Simulation summary

SevenNet-0 (machine-learned potential) gives Mg4NSbBr2 (I-4m2) an energy of formation of -0.70 eV/atom.